When PbCdTe2 (space group #166) is calculated with TPSS, the E_form is -0.34 eV/atom.

We ran PET-OMat-S (machine-learned potential) on MgCu4S4Se (space group #160) and found that its E_form is -0.38 eV/atom.

When MnP-type nickel germanide (under +2.25% shear between [001] and [010]) is calculated with DFT (PBE) (remark: doubtful: the k-mesh, or the interpolation on it, may be too coarse), the DOS near EF (about ±0.2 eV) is 0.309 states/eV per atom.

When TaWMoN3 (space group R3) (+4.5% biaxial strain in the (0001) plane, other dimensions held) is calculated with DFT (PBEsol) (remark: doubtful: the average over energy may be far from the value at the Fermi level itself, and can even change the other way), the DOS near EF (about ±0.2 eV) is 0.546 states/eV per atom.

When HfWSiPd (space group #47) is calculated with r2SCAN meta-GGA, the DOS near EF (about ±0.2 eV) is 0.514 states/eV per atom and the mean Fermi speed is 3.454 10⁵ m/s.

We ran DFT (PBEsol) on MnFe2Pt4Ni5 (space group #25) and found that its lattice parameter along the a axis is 3.664 angstrom, its unit-cell parameter b is 3.684 angstrom, its unit-cell parameter c is 11.05 angstrom, its mass density is 13.81 g cm⁻³, its mean nearest-neighbour (NN) spacing is 2.536 angstrom and its shortest Ni–neighbor distance in the first coordination shell is 2.437 angstrom.

We ran r2SCAN meta-GGA on Ta3Mo5 (space group #47) ((010)-plane biaxial strain: +3%, cell clamped out of plane) and found that its DOS near EF (about ±0.2 eV) is 0.596 states/eV per atom, its E_strain is 45.88 meV/atom and its half-trace of the in-plane stress tensor (compression negative) is 14.19 GPa.

We ran DFT (PBE) on Y3ScO6 (space group #148) and found that its calculated band gap is 4.60 eV.

We ran modified Tersoff (force field) on 2H-silicon (+1% axial strain along [1-100] at fixed cross-section) and found that its lowest ω_opt(Γ) (< 0 if imaginary) is 189.0 1/cm.

When CsCl-type LaZn (-3% biaxial strain parallel to (111)) is calculated with DFT (PBE), the lattice parameter along the a axis is 3.710 angstrom, the mass density is 6.655 g cm⁻³, the mean nearest-neighbour (NN) spacing is 3.178 angstrom, the shortest Zn–neighbor distance in the first coordination shell is 3.178 angstrom, the longest Zn–neighbour distance in the first coordination sphere is 3.316 angstrom and the strain component in the direction normal to (111) is 1.777 %. Experiment gives unstrained LaZn (CsCl type, Pm-3m) a = 3.759 Å (298 K).

When BeGeBi2 (space group P3m1) is calculated with PBE+D3(BJ), the DOS near EF (about ±0.2 eV) is 0.178 states/eV per atom and the mean Fermi speed is 5.102 10⁵ m/s.

We ran r2SCAN meta-GGA on Mg2LuTaO6 (space group #123) and found that its average volume per atom is 13.4 Å^3/atom.